Simulation summary

r2SCAN gives Co2Mn3O8(101) surface in Pmn2_1, orthorhombic (remark: may be polar) a surface energy of 1.31 J/m².
r²SCAN+D4 predicts that LiZrAs in P4/nmm, tetragonal has a density of 5.68 g/cm³, an energy above competing phases of 22 meV/atom and a states at Fermi level of 0.43 per eV per atom.
r2SCAN predicts that LaCo2Ge2 in I4/mmm, tetragonal has a formation energy of -0.54 eV per atom.
r2SCAN gives BaRhIn3Sn in Pmma a volume of 26.1 Å³ per atom.
r2SCAN gives NaSc2S3 in P-3m1, trigonal a theoretical band gap of 0.00 eV.
r²SCAN, for the best-conducting or the mean polarisation gives La4HfN5 in C2/m, monoclinic an energy of the lowest plasmon for the best-conducting or the mean polarisation of 1.26 eV.
r²SCAN's bands fitted to HSE06's (with spin-orbit coupling) gives ZnIn2Se4 in I-4, tetragonal a band gap of the bands used, in HSE06 with spin-orbit coupling of 1.83 eV.
r2SCAN predicts that Al2IrO6 in P4_2/mnm, tetragonal has a volume of 9.5 Å³ per atom.
r²SCAN+U gives CaCoTi(PO4)3 in R3c a net magnetic moment of 0.00 μB per atom.
r²SCAN, of the electrons alone, at long wavelengths predicts that SrCaGa4O8 in P2_1, monoclinic has a birefringence of 0.040 and a refractive index of 1.795.
r²SCAN+rVV10 predicts that TlAsF6 in R-3, rhombohedral has a net magnetic moment of 0.00 μB per atom.
HSE06, on the structure from r²SCAN+U, of the electrons alone, at long wavelengths predicts that inverse trirutile Cr2WO6 has a birefringence of 0.141 and a refractive index of 2.374.
r²SCAN, for one domain at 0 K gives BaLaGa3O7 in Cmm2 a size of the longitudinal piezoelectric coefficient d along c of 1.8 pC/N.
phonons at Γ and the response to a field (r²SCAN+rVV10) gives Sn3S4 in C2/m a static permittivity, as AMSET was given it of 36.7 and a polar phonon's effective energy of 23 meV.
r²SCAN with the coupling to phonons predicts that Sr3Nb4O12 in Im-3, cubic has a Sommerfeld coefficient γ in r2SCAN, with any correction for spin-orbit coupling of 10.63 mJ/(mol K²).
G₀W₀@r²SCAN gives rock-salt MgS in Fm-3m a theoretical least direct gap by G0W0 with spin-orbit coupling of 5.72 eV and a theoretical excess of the least direct gap over the band gap by G0W0 with spin-orbit coupling of 0.94 eV.
r²SCAN, from the optical spectrum gives CaMg4Zn in Pmma, orthorhombic a plasma energy of the free electrons of 4.96 eV.
HSE06+D3 gives BiSb3Te6 in R-3m, rhombohedral a net magnetic moment of 0.00 μB per atom.
r²SCAN+rVV10 predicts that BaInAs in P4/nmm, tetragonal has a density of 5.25 g/cm³, an energy above competing phases of 135 meV/atom, a cohesive energy of 3.53 eV/atom and a states at Fermi level of 0.24 per eV per atom.
r2SCAN predicts that MgCuSb in Pnma, orthorhombic (remark: without scattering by electrons; metallic, and in good metals electrons carry most of the heat; the lattice part leaves out scattering by electrons, so may be too high) has a lattice thermal conductivity along a at 300 K by the Boltzmann equation in r2SCAN of 0.68 W/(m K), a lattice thermal conductivity along b at 300 K by the Boltzmann equation in r2SCAN of 0.80 W/(m K), a lattice thermal conductivity along c at 300 K by the Boltzmann equation in r2SCAN of 0.73 W/(m K), a mean lattice thermal conductivity with one isotope of each element at 300 K by the Boltzmann equation in r2SCAN of 0.74 W/(m K) and a lattice thermal conductivity in its best direction at 300 K by the Boltzmann equation in r2SCAN of 0.80 W/(m K).
an optimally tuned hybrid (PBE-based) predicts that ZnC3O3N5H5 in Cc, monoclinic has a tuned share of exact exchange at short range of 31.1 % and a spread of the Wannier function that it's tuned on of 3.67 Å².
r2SCAN gives GaHf4N3 in P6_3/mmc, hexagonal a formation energy of -1.59 eV per atom.
r2SCAN gives Gd2ScNbO7 in Imma, orthorhombic a shear modulus of 96 GPa and a Young's modulus of 244 GPa.
r2SCAN predicts that Ti5Te4 in I4/m, tetragonal has a chroma C* of 15, a lightness L* of 71, a redness a* of 1, a yellowness b* of 15, a least plasma energy over polarisations of 0.81 eV and a ratio of the second-greatest to the greatest of the three principal plasma energies of 0.66.
HSE06 predicts that YZr5O12 in P1 has a theoretical band gap with spin-orbit coupling of 2.26 eV.
r²SCAN, intrinsic part, bands filled at 300 K gives Tl2Pd3Se4 in Fmmm a spin Hall conductivity in r2SCAN with the spin along its own flow of 1 ħ/e S/cm and a spin Hall conductivity in r2SCAN of -6 ħ/e S/cm.
r²SCAN with the gap of HSE06, with independent particles gives Ca3FeRhO6 in R-3c, rhombohedral a film's extinction coefficient k at 193 nm of 0.80 and a film's refractive index n at 193 nm of 2.90.
r2SCAN gives CaMgO2 in Pmmn, orthorhombic a theoretical least direct gap of 5.08 eV.
r2SCAN gives Li3Pd4Sb in I4/mmm, tetragonal a density of 8.19 g/cm³, an energy above competing phases of 7 meV/atom, a cohesive energy of 3.49 eV/atom and a states at Fermi level of 0.28 per eV per atom.
r2SCAN gives Ge2Te3 in C2/m, monoclinic a bulk modulus of 9 GPa.
BSE on r²SCAN predicts that Mg3Ga2P4 in C2/c has a linear dichroism of the P K edge of 0.13 Mb and a depth of the P K edge's first peak under the conduction band by the Bethe-Salpeter equation of -3.2 eV.
r²SCAN+U with independent particles and HSE06's gap, where absorption reaches 1 per μm gives hexagonal FeInO3 (gap: HSE06, wavelength: 589, thickness: 200) (remark: by direct transitions alone, 0.10 eV above the indirect gap) a photon energy at which absorption reaches 1 per μm of 3.17 eV.